Computed values

[r²SCAN+rVV10] SnTe(100) [Fm3̄m] covered by BiF₃(010) [Pnma]: ideal work of separation = 0.32 J/m^2, smallest cross-interface atomic separation = 2.85 Å, interface dipole Δ = -0.01 eV
[r²SCAN+rVV10] Bi₂O₂Te(112) [I4/mmm] covered by Y₃GaO₆(110) [Cmc2₁]: ideal work of separation = 1.07 J/m^2, smallest cross-interface atomic separation = 2.26 Å, interface dipole Δ = -0.72 eV